(NH₂ + H)/GaN(101̄0) (1 NH₂ per top Ga site, 1 H per top N site), etch step *Ga + *NH2 + HCl(g) + H2O(g) → *Ga-Cl + H2O(g) + NH3(g) (HCl turning NH2 into NH3, with H2O as the proton's relay), 0.99 nm² cell / r2SCAN+rVV10 (remark: not checked against measurements; a higher saddle may lie on the way; a lower path may exist; the saddle covers only a later part of the step; the saddle covers only part of the step) / reverse barrier (from the adsorbed products) 0.98 eV
Cl-covered monoclinic HfO₂(1̄11), 9.2 Cl atoms/nm², ligand transfer Cl* + Hhfac → hfac* + HCl, which hands hfac to a top Hf atom (originally bonded to 4 O and 3 Cl), 1.31 nm² cell / rev-vdW-DF2//r2SCAN+rVV10 (remark: r2SCAN+rVV10 missed its lab check on barriers; a far lower form of the product probably exists; a lower path may exist; includes the strain of a crowded layer; the saddle may be that of another motion) / reverse barrier (from the adsorbed products) 0.65 eV
H-covered Si₀.₅Ge₀.₅(100) surface (2×1, 1 H on each dimer atom), etch step (*Ge)GeH3 + *Ge-H → *Ge + *Ge + GeH4(g) (GeH4 leaving, with a neighbour's H; once the site has reacted with 2 H2), 1.22 nm² cell / RPBE//r2SCAN+rVV10 (remark: r2SCAN+rVV10 missed its lab check on barriers; may include the relief of strain in an etched pit; one random arrangement of the alloy) / reverse barrier (from the adsorbed products) 0.82 eV
(0001)-oriented β-Si₃N₄ capped with F and NH at respective areal densities of 6.0 and 6.0 per nm², etch step (*N)2(*NH)SiF + HCl(g) → (*N)(*NH)SiClF + *NH (HCl breaking the Si-N back bond (to *N)), 1.50 nm² cell / HSE06-D3(BJ)//r2SCAN+rVV10 with a ωB97M-V cluster correction (remark: r2SCAN+rVV10 missed its lab check on barriers; a higher saddle may lie on the way; the saddle covers only a later part of the step; the saddle covers only part of the step) / reverse barrier 0.07 eV
bare α-quartz SiO2(0001), closed by siloxane bridges, reaction Hf(NEtMe)4 → Hf(NEtMe)3* + NEtMe* (dissociative adsorption), 1.44 nm² cell / rev-vdW-DF2//r2SCAN+rVV10 (remark: r2SCAN+rVV10 missed its lab check on barriers; another bond may react more easily; may be largely strain) / reverse barrier 0.03 eV
a regular Hf-O bond near the interface of HfO2 on GaAs(110), 1.8 Å into the amorphous HfO2 from interface 1, the upper (110) face of GaAs against HfO2, total charge 0, reaction: Hf-O + H2 → Hf-H + H-O / r²SCAN (remark: one path at one site in one model; the products have a lower arrangement; not checked against measurements) / reverse barrier 0.28 eV
bare a-InGaZnO₄, etch step *GaF + HF(g) → *GaF-F + H (on 1 O), where F is shared with In (HF splitting its H-F bond; once the site has reacted with 1 HF), at a site with one Ga that starts bonded to O at 1.87, O at 1.89, O at 1.90, O at 1.94 and F at 2.20 Å, 1.16 nm² cell / HSE06-D3(BJ)//r2SCAN+rVV10 (remark: not checked against measurements; a barrierless path may exist; a higher saddle may lie on the way; one patch of a glass that a learned potential made; the product is barely a minimum; the reference surface relaxed to a lower form; the saddle covers only a later part of the step; the saddle covers only part of the step) / reverse barrier -0.02 eV
an O vacancy near the interface of Si4O5N2 on Si(001), 0.8 Å into the amorphous Si4O5N2 from interface 1, total charge 0, reaction: among the atoms of Si-Si + HF, a step that breaks F-H and forms Si-F and Si-H / HISS (remark: one path at one site in one model; a more direct path may be much lower; an end point may not be fully relaxed; may include a change elsewhere in the stack; more than one step, with one saddle converged; the products have a lower arrangement; not checked against measurements) / reverse barrier 3.43 eV